CaLaPd2 (space group Pmc21) by DFT-r2SCAN => number of 5d electrons per lanthanum atom in filled states 2.2, centroid of the occupied La 5d PDOS (E_F = 0) -2.27 eV, number of 4f electrons per lanthanum atom in filled states 0.2, centroid of the occupied La 4f PDOS (E_F = 0) -2.33 eV, number of 4d electrons per palladium atom in filled states 9.4, centroid of the occupied Pd 4d PDOS (E_F = 0) -3.14 eV
Y2CuInSe4 (yttrium copper indium selenide) (space group Cmcm, no. 63) by r2SCAN+rVV10 => number of 4d electrons per yttrium atom in filled states 1.8, number of 3d electrons per copper atom in filled states 9.7, band center ε_3d − E_VBM of occupied Cu states -2.38 eV, number of 5s electrons per indium atom in filled states 1.9, band center ε_5s − E_VBM of occupied In states -3.23 eV, number of 5p electrons per indium atom in filled states 1.0
Y2MgCu16 (space group R3m) by DFT-r2SCAN => number of 4d electrons per yttrium atom in filled states 2.2, centroid of the occupied Y 4d PDOS (E_F = 0) -2.77 eV, number of 3d electrons per copper atom in filled states 9.8, centroid of the occupied Cu 3d PDOS (E_F = 0) -3.18 eV
Ga3Al11 intermetallic (space group Immm, no. 71) by DFT-r2SCAN => number of 4s electrons per gallium atom in filled states 1.2, centroid of the occupied Ga 4s PDOS (E_F = 0) -5.28 eV, number of 4p electrons per gallium atom in filled states 1.9, centroid of the occupied Ga 4p PDOS (E_F = 0) -3.81 eV, number of 3p electrons per aluminum atom in filled states 2.0, centroid of the occupied Al 3p PDOS (E_F = 0) -4.16 eV
InGa3O6 (indium gallium oxide) (space group P-1, no. 2) by DFT-r2SCAN => number of 4p electrons per gallium atom in filled states 0.8, band center ε_4p − E_VBM of occupied Ga states -3.29 eV, number of 2p electrons per oxygen atom in filled states 4.9, band center ε_2p − E_VBM of occupied O states -2.21 eV
La4SnBiO (lanthanum tin bismuth oxide) (space group Cmcm, no. 63) by r2SCAN+rVV10 => number of 2p electrons per oxygen atom in filled states 4.7, centroid of the occupied O 2p PDOS (E_F = 0) -5.11 eV
SrMn5Cl12 (space group C2/m) by r2SCAN+U+rVV10 => number of 3d electrons per manganese atom in filled states 5.2, band center ε_3d − E_VBM of occupied Mn states -2.86 eV, number of 3p electrons per chlorine atom in filled states 5.6, band center ε_3p − E_VBM of occupied Cl states -2.49 eV
SrMg2CoGa intermetallic (space group P4/mmm, no. 123) by DFT-r2SCAN => number of 3d electrons per cobalt atom in filled states 8.1, centroid of the occupied Co 3d PDOS (E_F = 0) -2.06 eV, number of 4s electrons per gallium atom in filled states 1.6, centroid of the occupied Ga 4s PDOS (E_F = 0) -6.24 eV, number of 4p electrons per gallium atom in filled states 3.2, centroid of the occupied Ga 4p PDOS (E_F = 0) -2.22 eV
Tl2PtS2 (thallium platinum sulfide) (space group Pbam, no. 55) by DFT-r2SCAN => number of 6s electrons per thallium atom in filled states 1.8, band center ε_6s − E_VBM of occupied Tl states -5.62 eV, number of 6p electrons per thallium atom in filled states 1.0, number of 5d electrons per platinum atom in filled states 8.6, band center ε_5d − E_VBM of occupied Pt states -3.58 eV, number of 3p electrons per sulfur atom in filled states 4.5
ScNi2Cu intermetallic (space group P4/mmm, no. 123) by DFT-r2SCAN => number of 3d electrons per scandium atom in filled states 2.1, centroid of the occupied Sc 3d PDOS (E_F = 0) -3.28 eV, number of 3d electrons per nickel atom in filled states 8.9, centroid of the occupied Ni 3d PDOS (E_F = 0) -2.43 eV, number of 3d electrons per copper atom in filled states 9.7, centroid of the occupied Cu 3d PDOS (E_F = 0) -3.94 eV
KYGeS4 (space group P2_1, no. 4) by r2SCAN+rVV10 => number of 3p electrons per potassium atom in filled states 6.0, band center ε_3p − E_VBM of occupied K states -12.79 eV, number of 4d electrons per yttrium atom in filled states 1.7, number of 4s electrons per germanium atom in filled states 1.1, band center ε_4s − E_VBM of occupied Ge states -9.81 eV, number of 4p electrons per germanium atom in filled states 2.2
YAgAu4 intermetallic (space group F-43m, no. 216) by DFT-r2SCAN => number of 4d electrons per yttrium atom in filled states 2.1, centroid of the occupied Y 4d PDOS (E_F = 0) -3.06 eV, number of 4d electrons per silver atom in filled states 9.9, centroid of the occupied Ag 4d PDOS (E_F = 0) -4.60 eV, number of 5d electrons per gold atom in filled states 9.7, centroid of the occupied Au 5d PDOS (E_F = 0) -4.94 eV
Ag4SiP8 (space group I4_1/a, no. 88) by DFT-r2SCAN => number of 4d electrons per silver atom in filled states 9.8, band center ε_4d − E_VBM of occupied Ag states -4.29 eV, number of 3p electrons per silicon atom in filled states 2.5, band center ε_3p − E_VBM of occupied Si states -5.53 eV, number of 3p electrons per phosphorus atom in filled states 3.6, band center ε_3p − E_VBM of occupied P states -4.14 eV
Sc5AlSb2 (scandium aluminum antimonide) (space group I4/mcm, no. 140) by DFT-r2SCAN => number of 5p electrons per antimony atom in filled states 4.0, centroid of the occupied Sb 5p PDOS (E_F = 0) -3.41 eV
La5In2Sn2 intermetallic (space group Cmce, no. 64) by DFT-r2SCAN => number of 5d electrons per lanthanum atom in filled states 2.0, centroid of the occupied La 5d PDOS (E_F = 0) -1.44 eV, number of 4f electrons per lanthanum atom in filled states 0.1, centroid of the occupied La 4f PDOS (E_F = 0) -0.92 eV, number of 5s electrons per indium atom in filled states 1.3, centroid of the occupied In 5s PDOS (E_F = 0) -5.06 eV
AgCrZrS4 (silver chromium zirconium sulfide) (space group P2/m, no. 10) by DFT-r2SCAN => number of 4d electrons per silver atom in filled states 9.8, band center ε_4d − E_VBM of occupied Ag states -3.41 eV, number of 3d electrons per chromium atom in filled states 4.7, band center ε_3d − E_VBM of occupied Cr states -2.35 eV, number of 4d electrons per zirconium atom in filled states 2.6, number of 3p electrons per sulfur atom in filled states 4.7
NbRhIrZn intermetallic (space group I-4m2, no. 119) by DFT-r2SCAN => number of 3d electrons per zinc atom in filled states 9.9, centroid of the occupied Zn 3d PDOS (E_F = 0) -7.43 eV
CaAg4Zn2Al intermetallic (space group R-3m, no. 166) by DFT-r2SCAN => number of 4d electrons per silver atom in filled states 9.8, centroid of the occupied Ag 4d PDOS (E_F = 0) -5.46 eV, number of 3d electrons per zinc atom in filled states 10, centroid of the occupied Zn 3d PDOS (E_F = 0) -7.64 eV, number of 3p electrons per aluminum atom in filled states 2.9, centroid of the occupied Al 3p PDOS (E_F = 0) -3.65 eV
Gd2Co2Br (gadolinium cobalt bromide) (space group P-6m2, no. 187) by DFT-r2SCAN => number of 4p electrons per bromine atom in filled states 5.4, centroid of the occupied Br 4p PDOS (E_F = 0) -6.01 eV
alpha-MnMoO4-type CrVO4 by r2SCAN+U => number of 3d electrons per chromium atom in filled states 4.0, band center ε_3d − E_VBM of occupied Cr states -2.34 eV, number of 3d electrons per vanadium atom in filled states 2.9, band center ε_3d − E_VBM of occupied V states -3.99 eV, number of 2p electrons per oxygen atom in filled states 4.8, band center ε_2p − E_VBM of occupied O states -3.30 eV
Mg3Ag2Zn9 (space group Immm) by DFT-r2SCAN => number of 4d electrons per silver atom in filled states 9.9, centroid of the occupied Ag 4d PDOS (E_F = 0) -5.51 eV, number of 3d electrons per zinc atom in filled states 10, centroid of the occupied Zn 3d PDOS (E_F = 0) -7.79 eV
Hg5TeSe4 (space group P3m1) by r2SCAN+rVV10 => number of 5d electrons per mercury atom in filled states 10, centroid of the occupied Hg 5d PDOS (E_F = 0) -7.08 eV, number of 5s electrons per tellurium atom in filled states 1.9, centroid of the occupied Te 5s PDOS (E_F = 0) -11.41 eV, number of 5p electrons per tellurium atom in filled states 4.9, centroid of the occupied Te 5p PDOS (E_F = 0) -2.56 eV
Ca2AlNbO6 (calcium aluminum niobium oxide) (space group I4/m, no. 87) by DFT-r2SCAN => number of 3p electrons per aluminum atom in filled states 0.7, band center ε_3p − E_VBM of occupied Al states -3.95 eV, number of 4d electrons per niobium atom in filled states 2.6, band center ε_4d − E_VBM of occupied Nb states -3.79 eV, number of 2p electrons per oxygen atom in filled states 5.1, band center ε_2p − E_VBM of occupied O states -2.21 eV
Sc11Ni4Al9 intermetallic (space group Cmmm, no. 65) by DFT-r2SCAN => number of 3d electrons per scandium atom in filled states 1.9, centroid of the occupied Sc 3d PDOS (E_F = 0) -1.89 eV, number of 3d electrons per nickel atom in filled states 8.9, centroid of the occupied Ni 3d PDOS (E_F = 0) -2.30 eV, number of 3p electrons per aluminum atom in filled states 2.5, centroid of the occupied Al 3p PDOS (E_F = 0) -2.51 eV
C22H22Ag2N8O6S2 (space group P-1) by r2SCAN+rVV10 => number of 2p electrons per nitrogen atom in filled states 3.6, band center ε_2p − E_VBM of occupied N states -5.50 eV, number of 1s electrons per hydrogen atom in filled states 0.7, band center ε_1s − E_VBM of occupied H states -6.90 eV, number of 3p electrons per sulfur atom in filled states 1.5, band center ε_3p − E_VBM of occupied S states -7.03 eV
YRh12B6 (space group R-3m) by DFT-r2SCAN => number of 4d electrons per yttrium atom in filled states 1.7, centroid of the occupied Y 4d PDOS (E_F = 0) -2.59 eV, number of 4d electrons per rhodium atom in filled states 8.1, centroid of the occupied Rh 4d PDOS (E_F = 0) -3.21 eV, number of 2p electrons per boron atom in filled states 2.4, centroid of the occupied B 2p PDOS (E_F = 0) -4.53 eV
BaAuInSn2 intermetallic (space group Imm2, no. 44) by DFT-r2SCAN => number of 5p electrons per barium atom in filled states 6.0, centroid of the occupied Ba 5p PDOS (E_F = 0) -14.16 eV, number of 5d electrons per gold atom in filled states 9.6, centroid of the occupied Au 5d PDOS (E_F = 0) -5.06 eV, number of 5s electrons per indium atom in filled states 1.4, centroid of the occupied In 5s PDOS (E_F = 0) -5.22 eV
Li2CuW2O8 (lithium copper tungsten oxide) (space group P-1, no. 2) by r2SCAN+U => number of 3d electrons per copper atom in filled states 9.1, band center ε_3d − E_VBM of occupied Cu states -3.16 eV, number of 5d electrons per tungsten atom in filled states 3.0, band center ε_5d − E_VBM of occupied W states -4.22 eV, number of 2p electrons per oxygen atom in filled states 4.9, band center ε_2p − E_VBM of occupied O states -2.59 eV
Ba6Bi2AsP (space group P21/c) by r2SCAN+rVV10 => number of 4s electrons per arsenic atom in filled states 1.8, band center ε_4s − E_VBM of occupied As states -8.65 eV, number of 4p electrons per arsenic atom in filled states 5.0, band center ε_4p − E_VBM of occupied As states -0.70 eV, number of 3p electrons per phosphorus atom in filled states 5.0, band center ε_3p − E_VBM of occupied P states -0.79 eV
Zr4IrAl intermetallic (space group I422, no. 97) by DFT-r2SCAN => number of 4d electrons per zirconium atom in filled states 3.0, centroid of the occupied Zr 4d PDOS (E_F = 0) -1.44 eV, number of 5d electrons per iridium atom in filled states 8.0, centroid of the occupied Ir 5d PDOS (E_F = 0) -3.21 eV, number of 3p electrons per aluminum atom in filled states 2.4, centroid of the occupied Al 3p PDOS (E_F = 0) -2.29 eV
Bi3TiNbO9 (bismuth titanium niobium oxide) (space group P2_1, no. 4) by DFT-r2SCAN => number of 6s electrons per bismuth atom in filled states 1.8, band center ε_6s − E_VBM of occupied Bi states -8.04 eV, number of 6p electrons per bismuth atom in filled states 1.3, band center ε_6p − E_VBM of occupied Bi states -3.61 eV, number of 3d electrons per titanium atom in filled states 2.0, band center ε_3d − E_VBM of occupied Ti states -3.13 eV
MnPt5Cu4 intermetallic (space group Pmma, no. 51) by DFT-r2SCAN => number of 3d electrons per manganese atom in filled states 5.5, centroid of the occupied Mn 3d PDOS (E_F = 0) -2.99 eV, number of 5d electrons per platinum atom in filled states 9.2, centroid of the occupied Pt 5d PDOS (E_F = 0) -3.11 eV, number of 3d electrons per copper atom in filled states 9.7, centroid of the occupied Cu 3d PDOS (E_F = 0) -2.32 eV